Relaxed structures from a DFT study of Pt(MeCp)Me3 adsorbed on hydroxylated wurtzite ZnO(0001), with 5.6 bridging OH per nm²

They can include metastable forms and reference structures, such as a clean host or a free molecule. Learned potentials proposed many of the starting structures, and made any amorphous part.

A slab (C9H28O54PtZn48), relaxed in r2SCAN+rVV10 with the first 54 atoms held:
140
Lattice="11.174 0 0 -5.587 9.677 0 0 0 33" pbc="T T F"
H 0.863 1.576 5
H 6.45 1.576 5
H 0.863 4.802 5
H 6.45 4.801 5
H 0.863 8.027 5
H 6.45 8.027 5
O 0.86 1.577 5.964
O 6.447 1.577 5.964
O 3.672 3.197 5.997
O 9.259 3.197 5.997
O 0.86 4.803 5.964
O 6.447 4.803 5.964
O -1.915 6.423 5.997
O 3.672 6.423 5.997
O 0.86 8.028 5.964
O 6.447 8.029 5.964
O -1.915 9.648 5.997
O 3.672 9.649 5.997
Zn 4.475 1.585 6.592
Zn 10.062 1.585 6.592
Zn 1.898 3.19 6.626
Zn 7.486 3.19 6.626
Zn -1.112 4.81 6.592
Zn 4.475 4.81 6.592
Zn -3.688 6.416 6.626
Zn 1.899 6.416 6.626
Zn -1.112 8.036 6.592
Zn 4.475 8.036 6.592
Zn -3.688 9.642 6.626
Zn 1.898 9.642 6.626
O 4.606 1.587 8.586
O 10.193 1.587 8.586
O 1.752 3.179 8.559
O 7.339 3.179 8.559
O -0.981 4.812 8.586
O 4.606 4.812 8.586
O 1.752 6.405 8.559
O 7.339 6.405 8.559
O -0.981 8.038 8.586
O 4.606 8.038 8.586
O -3.836 9.63 8.559
O 1.752 9.63 8.559
Zn 3.638 3.2 9.166
Zn 9.225 3.2 9.166
Zn -1.949 6.425 9.166
Zn 3.638 6.425 9.166
Zn -1.949 9.651 9.166
Zn 3.638 9.651 9.166
Zn 0.864 1.565 9.272
Zn 6.451 1.565 9.272
Zn 0.864 4.791 9.272
Zn 6.451 4.79 9.272
Zn 0.864 8.016 9.272
Zn 6.451 8.016 9.272
O 3.598 0.006 11.141
O 3.602 3.151 11.145
O 9.159 3.208 11.134
O 3.611 6.388 11.123
O -1.975 6.455 11.129
O 3.584 9.633 11.126
O 0.853 1.577 11.216
O 6.478 1.581 11.239
O 0.876 4.776 11.215
O 6.481 4.824 11.238
O 0.88 7.997 11.232
O 6.47 8.046 11.216
Zn 10.123 1.585 11.689
Zn -1.035 4.82 11.679
Zn 4.56 4.767 11.695
Zn 4.559 8.02 11.672
Zn -1.034 8.077 11.719
Zn 4.586 1.573 11.814
Zn 1.781 3.166 11.935
Zn 1.801 6.372 11.895
Zn 7.392 6.454 11.912
Zn 1.774 9.627 11.922
Zn -3.806 9.663 11.937
Zn 7.357 3.198 11.956
O 10.02 1.587 13.615
O 4.566 4.713 13.63
O -1.076 4.868 13.606
O 4.524 7.972 13.598
O -1.028 8.151 13.66
O 4.678 1.562 13.764
O 1.743 0.015 13.907
O 1.755 3.151 13.912
O 1.848 6.292 13.893
O -3.738 6.53 13.918
O 1.769 9.534 13.913
O 7.339 3.277 13.989
Zn 9.27 3.249 14.308
Zn 3.747 6.343 14.303
Zn -1.831 6.508 14.329
Zn 3.692 9.592 14.288
Zn 3.625 0.025 14.444
Zn 3.649 3.133 14.379
Zn 6.345 4.943 14.4
Zn 0.775 7.887 14.375
Zn 0.67 4.754 14.548
Zn 6.265 8.084 14.545
Zn 0.61 1.581 14.571
Zn 6.418 1.562 14.661
O -0.374 3.237 15.66
O 5.326 6.306 15.674
O -0.216 6.51 15.656
O 5.23 9.597 15.661
H 8.393 1.564 16.025
O 4.468 3.113 16.154
O 4.059 0.071 16.339
C 7.479 1.261 16.541
H 4.519 3.995 16.536
H 2.044 8.674 16.511
H -0.7 9.29 16.54
H 1.921 2.783 16.632
H -0.446 3.212 16.618
H 7.284 4.025 16.639
H 5.296 6.348 16.635
H -0.309 6.628 16.606
H 5.084 9.612 16.611
H 1.724 0.995 16.749
C 1.675 9.57 16.998
C 2.019 1.908 17.278
C 6.932 2.112 17.541
C 7.164 3.579 17.631
Pt 3.97 1.708 17.757
H 6.348 4.09 18.145
H 1.383 2.032 18.157
H 8.082 3.788 18.192
C 0.941 9.61 18.157
C 6.265 1.312 18.487
H 3.576 4.185 18.505
H 0.577 8.759 18.716
H -2.171 9.071 18.769
C 3.766 3.255 19.057
C 3.433 0.395 19.212
H 5.976 1.66 19.468
H 2.44 0.621 19.606
H 2.924 3.1 19.736
H 4.664 3.398 19.666
H 4.141 0.408 20.044

A slab (C9H28O54PtZn48), relaxed in r2SCAN+rVV10 with the first 54 atoms held:
140
Lattice="11.174 0 0 -5.587 9.677 0 0 0 33" pbc="T T F"
H 0.863 1.576 5
H 6.45 1.576 5
H 0.863 4.802 5
H 6.45 4.801 5
H 0.863 8.027 5
H 6.45 8.027 5
O 0.86 1.577 5.964
O 6.447 1.577 5.964
O 3.672 3.197 5.997
O 9.259 3.197 5.997
O 0.86 4.803 5.964
O 6.447 4.803 5.964
O -1.915 6.423 5.997
O 3.672 6.423 5.997
O 0.86 8.028 5.964
O 6.447 8.029 5.964
O -1.915 9.648 5.997
O 3.672 9.649 5.997
Zn 4.475 1.585 6.592
Zn 10.062 1.585 6.592
Zn 1.898 3.19 6.626
Zn 7.486 3.19 6.626
Zn -1.112 4.81 6.592
Zn 4.475 4.81 6.592
Zn -3.688 6.416 6.626
Zn 1.899 6.416 6.626
Zn -1.112 8.036 6.592
Zn 4.475 8.036 6.592
Zn -3.688 9.642 6.626
Zn 1.898 9.642 6.626
O 4.606 1.587 8.586
O 10.193 1.587 8.586
O 1.752 3.179 8.559
O 7.339 3.179 8.559
O -0.981 4.812 8.586
O 4.606 4.812 8.586
O 1.752 6.405 8.559
O 7.339 6.405 8.559
O -0.981 8.038 8.586
O 4.606 8.038 8.586
O -3.836 9.63 8.559
O 1.752 9.63 8.559
Zn 3.638 3.2 9.166
Zn 9.225 3.2 9.166
Zn -1.949 6.425 9.166
Zn 3.638 6.425 9.166
Zn -1.949 9.651 9.166
Zn 3.638 9.651 9.166
Zn 0.864 1.565 9.272
Zn 6.451 1.565 9.272
Zn 0.864 4.791 9.272
Zn 6.451 4.79 9.272
Zn 0.864 8.016 9.272
Zn 6.451 8.016 9.272
O 9.202 3.207 11.111
O -1.995 6.445 11.148
O 3.592 6.42 11.109
O 3.575 9.656 11.118
O 3.598 0.013 11.152
O 6.452 1.549 11.248
O 0.882 1.583 11.222
O 3.621 3.159 11.15
O 0.88 4.758 11.222
O 6.478 4.83 11.222
O 0.855 7.991 11.237
O 6.474 8.029 11.218
Zn 10.149 1.583 11.688
Zn -1.029 4.822 11.706
Zn 4.553 4.804 11.664
Zn 4.558 8.042 11.66
Zn -1.059 8.071 11.734
Zn 4.566 1.578 11.847
Zn 7.386 3.189 11.845
Zn 1.791 6.365 11.89
Zn -3.813 9.646 11.944
Zn 1.78 9.598 11.918
Zn 1.812 3.169 11.968
Zn 7.372 6.441 11.96
O 10.086 1.591 13.607
O 4.547 4.85 13.582
O -1.072 4.856 13.636
O 4.491 8.065 13.567
O -1.093 8.152 13.684
O 4.642 1.593 13.847
O 7.415 3.227 13.813
O 1.805 6.296 13.88
O 1.757 9.49 13.938
O -3.867 9.644 13.908
O 1.869 3.164 13.959
O 7.358 6.462 13.999
Zn 9.298 3.204 14.34
Zn -1.878 6.474 14.348
Zn 3.696 6.451 14.31
Zn 3.68 9.662 14.34
Zn 3.775 3.257 14.439
Zn 6.353 4.786 14.359
Zn 0.716 7.861 14.373
Zn 3.606 0.044 14.5
Zn 0.677 1.583 14.549
Zn 6.497 1.567 14.458
Zn 0.692 4.739 14.559
Zn 6.19 8.058 14.571
O -0.261 3.205 15.661
O -0.249 6.516 15.677
O 5.191 9.639 15.71
O 4.995 6.594 15.838
O 5.222 3.857 15.902
O 7.39 1.711 16.19
H 4.955 4.758 16.184
H 8.519 4.07 16.428
H -2.287 8.389 16.491
H 1.594 0.794 16.592
H 7.376 0.864 16.646
H -0.402 3.223 16.612
H -0.345 6.619 16.628
H 4.732 7.099 16.613
C -2.004 9.428 16.649
H 10.637 0.028 16.658
H 7.335 5.387 16.756
C 2.64 0.826 16.867
C 7.82 4.491 17.16
C 4.775 0.127 17.32
H 2.981 3.972 17.418
H 0.055 9.168 17.459
C 3.253 1.835 17.585
Pt 6.413 3.091 17.556
H 1.527 3.062 17.833
C 4.587 1.402 17.878
C 2.605 3.117 17.993
H 8.377 4.764 18.058
H 4.872 5.061 18.344
H 8.628 2.224 18.603
H 5.174 1.783 18.717
C 5.593 4.422 18.862
C 7.624 2.359 19.018
H 2.781 3.347 19.046
H 6.362 5.06 19.303
H 7.261 1.386 19.365
H 5.078 3.901 19.671
H 7.686 3.03 19.876

A slab (C9H28O54PtZn48), relaxed in r2SCAN+rVV10 with the first 54 atoms held:
140
Lattice="11.174 0 0 -5.587 9.677 0 0 0 33" pbc="T T F"
H 0.863 1.576 5
H 6.45 1.576 5
H 0.863 4.802 5
H 6.45 4.801 5
H 0.863 8.027 5
H 6.45 8.027 5
O 0.86 1.577 5.964
O 6.447 1.577 5.964
O 3.672 3.197 5.997
O 9.259 3.197 5.997
O 0.86 4.803 5.964
O 6.447 4.803 5.964
O -1.915 6.423 5.997
O 3.672 6.423 5.997
O 0.86 8.028 5.964
O 6.447 8.029 5.964
O -1.915 9.648 5.997
O 3.672 9.649 5.997
Zn 4.475 1.585 6.592
Zn 10.062 1.585 6.592
Zn 1.898 3.19 6.626
Zn 7.486 3.19 6.626
Zn -1.112 4.81 6.592
Zn 4.475 4.81 6.592
Zn -3.688 6.416 6.626
Zn 1.899 6.416 6.626
Zn -1.112 8.036 6.592
Zn 4.475 8.036 6.592
Zn -3.688 9.642 6.626
Zn 1.898 9.642 6.626
O 4.606 1.587 8.586
O 10.193 1.587 8.586
O 1.752 3.179 8.559
O 7.339 3.179 8.559
O -0.981 4.812 8.586
O 4.606 4.812 8.586
O 1.752 6.405 8.559
O 7.339 6.405 8.559
O -0.981 8.038 8.586
O 4.606 8.038 8.586
O -3.836 9.63 8.559
O 1.752 9.63 8.559
Zn 3.638 3.2 9.166
Zn 9.225 3.2 9.166
Zn -1.949 6.425 9.166
Zn 3.638 6.425 9.166
Zn -1.949 9.651 9.166
Zn 3.638 9.651 9.166
Zn 0.864 1.565 9.272
Zn 6.451 1.565 9.272
Zn 0.864 4.791 9.272
Zn 6.451 4.79 9.272
Zn 0.864 8.016 9.272
Zn 6.451 8.016 9.272
O 3.578 3.192 11.127
O 9.167 3.189 11.128
O -2.003 6.414 11.131
O 3.585 6.418 11.124
O -2.01 9.644 11.128
O 3.578 9.643 11.126
O 0.885 1.575 11.232
O 6.474 1.572 11.23
O 0.888 4.797 11.229
O 6.472 4.795 11.23
O 0.886 8.026 11.229
O 6.474 8.029 11.227
Zn 4.556 1.581 11.671
Zn 10.142 1.575 11.679
Zn -1.027 4.797 11.673
Zn 4.554 4.804 11.675
Zn -1.031 8.034 11.671
Zn 4.557 8.032 11.678
Zn 7.359 6.414 11.949
Zn 1.779 3.186 11.962
Zn 7.366 3.184 11.96
Zn 1.783 6.412 11.951
Zn -3.811 9.639 11.964
Zn 1.78 9.638 11.961
O 4.535 1.583 13.596
O 10.116 1.57 13.605
O -1.042 4.785 13.605
O 4.531 4.802 13.601
O -1.058 8.033 13.601
O 4.538 8.03 13.6
O 1.804 6.413 13.95
O 1.796 3.187 13.973
O 7.382 3.187 13.972
O 7.384 6.411 13.955
O -3.794 9.642 13.973
O 1.791 9.637 13.971
Zn -1.866 6.402 14.244
Zn 3.714 3.191 14.311
Zn 9.299 3.178 14.315
Zn 3.714 6.42 14.311
Zn 3.709 9.633 14.316
Zn -1.878 9.654 14.3
Zn 6.262 4.808 14.543
Zn 0.668 1.574 14.572
Zn 6.255 1.572 14.577
Zn 0.689 4.804 14.575
Zn 0.677 8.023 14.565
Zn 6.259 8.025 14.593
O -0.318 3.184 15.707
O 5.269 3.182 15.704
O -0.266 6.418 15.686
O 5.263 6.42 15.691
O -0.335 9.643 15.697
O 5.26 9.638 15.701
H -2.268 7.768 16.274
H -0.36 6.475 16.642
H 5.165 6.467 16.647
H -0.446 3.153 16.659
H 5.115 3.16 16.653
H -2.238 5.079 16.702
H -0.444 9.639 16.652
H 5.158 9.581 16.654
H 7.217 4.677 16.858
C -2.952 7.722 17.109
C 8.073 5.131 17.37
H 2.225 0.212 17.52
C -3.412 6.538 17.752
C -3.516 8.854 17.788
H 8.283 4.519 18.25
H 0.252 8.46 18.323
H -0.578 5.663 18.809
C 6.93 6.939 18.845
C -4.312 8.37 18.85
H 4.93 0.222 18.871
C -0.385 8.868 19.112
Pt -2.106 7.743 19.268
H 6.415 6.273 19.521
H -4.857 8.974 19.56
C -0.844 6.185 19.733
H 0.177 8.871 20.046
H 0.069 6.528 20.219
H -1.363 5.492 20.399
C -2.017 8.211 21.274
H -2.077 9.294 21.396
H -1.094 7.853 21.729
H -2.866 7.741 21.774

A slab (C9H28O54PtZn48), relaxed in r2SCAN+rVV10 with the first 54 atoms held:
140
Lattice="11.174 0 0 -5.587 9.677 0 0 0 33" pbc="T T F"
H 0.863 1.576 5
H 6.45 1.576 5
H 0.863 4.802 5
H 6.45 4.801 5
H 0.863 8.027 5
H 6.45 8.027 5
O 0.86 1.577 5.964
O 6.447 1.577 5.964
O 3.672 3.197 5.997
O 9.259 3.197 5.997
O 0.86 4.803 5.964
O 6.447 4.803 5.964
O -1.915 6.423 5.997
O 3.672 6.423 5.997
O 0.86 8.028 5.964
O 6.447 8.029 5.964
O -1.915 9.648 5.997
O 3.672 9.649 5.997
Zn 4.475 1.585 6.592
Zn 10.062 1.585 6.592
Zn 1.898 3.19 6.626
Zn 7.486 3.19 6.626
Zn -1.112 4.81 6.592
Zn 4.475 4.81 6.592
Zn -3.688 6.416 6.626
Zn 1.899 6.416 6.626
Zn -1.112 8.036 6.592
Zn 4.475 8.036 6.592
Zn -3.688 9.642 6.626
Zn 1.898 9.642 6.626
O 4.606 1.587 8.586
O 10.193 1.587 8.586
O 1.752 3.179 8.559
O 7.339 3.179 8.559
O -0.981 4.812 8.586
O 4.606 4.812 8.586
O 1.752 6.405 8.559
O 7.339 6.405 8.559
O -0.981 8.038 8.586
O 4.606 8.038 8.586
O -3.836 9.63 8.559
O 1.752 9.63 8.559
Zn 3.638 3.2 9.166
Zn 9.225 3.2 9.166
Zn -1.949 6.425 9.166
Zn 3.638 6.425 9.166
Zn -1.949 9.651 9.166
Zn 3.638 9.651 9.166
Zn 0.864 1.565 9.272
Zn 6.451 1.565 9.272
Zn 0.864 4.791 9.272
Zn 6.451 4.79 9.272
Zn 0.864 8.016 9.272
Zn 6.451 8.016 9.272
O 3.596 3.159 11.137
O 9.196 3.222 11.118
O 3.571 6.407 11.137
O -1.991 6.471 11.134
O -1.968 9.611 11.13
O 3.59 9.668 11.134
O 0.882 1.552 11.232
O 6.468 1.602 11.232
O 0.899 4.774 11.237
O 6.456 4.816 11.216
O 0.904 8.018 11.235
O 6.429 8.006 11.21
Zn 4.556 1.546 11.722
Zn 10.139 1.606 11.695
Zn -1.028 4.849 11.673
Zn 4.547 4.793 11.684
Zn 4.528 8.032 11.698
Zn -0.988 8.036 11.801
Zn 1.796 3.155 11.933
Zn 7.392 3.226 11.902
Zn 7.369 6.421 11.933
Zn -3.787 9.588 11.879
Zn 1.774 9.65 11.932
Zn 1.768 6.401 11.968
O 10.129 1.687 13.637
O 4.492 4.748 13.613
O -1.032 4.931 13.585
O 4.433 8.047 13.629
O 4.549 1.483 13.663
O -0.887 8.065 13.741
O -3.799 9.514 13.848
O 7.363 0.077 13.92
O 7.438 3.309 13.893
O 7.344 6.433 13.907
O 1.804 3.064 13.981
O 1.751 6.321 13.997
Zn 9.284 0.048 14.3
Zn 3.738 3.114 14.348
Zn 3.677 6.377 14.315
Zn 0.75 1.416 14.383
Zn 6.361 1.721 14.378
Zn -1.84 3.325 14.354
Zn 0.711 4.687 14.446
Zn -1.933 6.499 14.367
Zn -1.928 9.582 14.438
Zn 6.251 4.839 14.549
Zn 6.207 7.992 14.56
Zn 0.824 8.027 14.695
O 10.882 0.068 15.639
O 5.368 3.116 15.657
O 5.215 6.386 15.658
O -0.515 3.767 15.836
H 2.838 8.088 16.032
O -1.04 6.564 16.099
O -1.541 9.563 16.338
H -0.926 5.652 16.413
H 4.86 0.363 16.549
H 7.623 0.972 16.504
H -0.24 3.145 16.516
C 1.92 8.381 16.547
H 10.793 0.061 16.596
H 5.298 3.024 16.612
H 5.148 6.421 16.616
H -3.612 6.729 16.65
H 1.886 5.638 16.669
H -3.816 8.522 16.651
C 7.262 0.072 16.991
C -3.525 7.644 17.241
C 1.641 6.064 17.648
C 1.386 7.527 17.55
Pt -1.585 7.892 17.736
C 6.523 0.026 18.145
H 0.786 5.523 18.053
H -4.177 7.574 18.116
H 2.493 5.87 18.309
H -1.816 5.384 18.425
C 0.695 8.321 18.484
H 6.14 0.874 18.698
H 3.34 0.483 18.792
C -1.751 6.313 19.003
C -2.159 9.156 19.22
H 0.408 7.977 19.467
H -2.65 6.391 19.619
H -3.126 8.869 19.64
H -0.89 6.242 19.674
H -1.431 9.178 20.034
